Simulation summary

Q: What does DFT-r2SCAN give for Au<sub>2</sub>PdF<sub>8</sub> (P2<sub>1</sub>/c, #14) (absolute temperature 300 K)?
A: The size of cubic forces relative to harmonic forces in per cent for classical thermal motion is 18, the four-phonon percentage of the total scattering rate of heat-carrying phonons is 13 and the percentage contribution of tunneling to thermal conductivity is 12.

Task: estimate the r2SCAN+U result for MoPO4 (Cmcm) (at 600 K).
Answer: size of cubic forces relative to harmonic forces in per cent for classical thermal motion 18, four-phonon percentage of the total scattering rate of heat-carrying phonons 10 and percentage contribution of tunneling to thermal conductivity 3

Task: estimate the r2SCAN+U result for manganese aluminum oxide (Imma, #74) (absolute temperature 300 K).
Answer: size of cubic forces relative to harmonic forces in per cent for classical thermal motion 14, four-phonon percentage of the total scattering rate of heat-carrying phonons 4 and percentage contribution of tunneling to thermal conductivity 4

Task: estimate the DFT-r2SCAN result for barium aluminum tantalate (R-3m, #166) (absolute temperature 600 K).
Answer: size of cubic forces relative to harmonic forces in per cent for classical thermal motion 20, four-phonon percentage of the total scattering rate of heat-carrying phonons 9 and percentage contribution of tunneling to thermal conductivity 23

Q: What does DFT-r2SCAN give for PdAg<sub>2</sub>O<sub>2</sub> (Immm, #71) (absolute temperature 300 K)?
A: The size of cubic forces relative to harmonic forces in per cent for classical thermal motion is 22, the four-phonon percentage of the total scattering rate of heat-carrying phonons is 24 and the percentage contribution of tunneling to thermal conductivity is 5.

Q: What does DFT-r2SCAN give for AlCs<sub>3</sub>O<sub>3</sub> (P2<sub>1</sub>/c, #14) (absolute temperature 300 K)?
A: The size of cubic forces relative to harmonic forces in per cent for classical thermal motion is 19, the four-phonon percentage of the total scattering rate of heat-carrying phonons is 18 and the percentage contribution of tunneling to thermal conductivity is 41.

Q: What does DFT-r2SCAN give for SrGe<sub>2</sub>B<sub>2</sub>O<sub>8</sub> (Pnma, #62) (absolute temperature 600 K)?
A: The size of cubic forces relative to harmonic forces in per cent for classical thermal motion is 19, the four-phonon percentage of the total scattering rate of heat-carrying phonons is 21 and the percentage contribution of tunneling to thermal conductivity is 36.

Task: estimate the DFT-r2SCAN result for InMnY<sub>3</sub>S<sub>7</sub> (P6<sub>3</sub>, #173) (absolute temperature 600 K).
Answer: size of cubic forces relative to harmonic forces in per cent for classical thermal motion 26, four-phonon percentage of the total scattering rate of heat-carrying phonons 12 and percentage contribution of tunneling to thermal conductivity 43

Q: What does DFT-r2SCAN give for RuMgCa<sub>2</sub>O<sub>6</sub> (P2<sub>1</sub>/c, #14) (absolute temperature 600 K)?
A: The size of cubic forces relative to harmonic forces in per cent for classical thermal motion is 23, the four-phonon percentage of the total scattering rate of heat-carrying phonons is 13 and the percentage contribution of tunneling to thermal conductivity is 24.

Q: What does r2SCAN+rVV10 give for CrTeS<sub>4</sub> (P2/m, #10) (absolute temperature 300 K)?
A: The size of cubic forces relative to harmonic forces in per cent for classical thermal motion is 15, the four-phonon percentage of the total scattering rate of heat-carrying phonons is 5 and the percentage contribution of tunneling to thermal conductivity is 1.

Q: What does r2SCAN+rVV10 give for SnSe2 (I-42d) (at 600 K)?
A: The size of cubic forces relative to harmonic forces in per cent for classical thermal motion is 26, the four-phonon percentage of the total scattering rate of heat-carrying phonons is 28 and the percentage contribution of tunneling to thermal conductivity is 15.

Task: estimate the r2SCAN+rVV10 result for CdHgS<sub>2</sub> (Pna2<sub>1</sub>, #33) (absolute temperature 300 K).
Answer: size of cubic forces relative to harmonic forces in per cent for classical thermal motion 26, four-phonon percentage of the total scattering rate of heat-carrying phonons 33 and percentage contribution of tunneling to thermal conductivity 21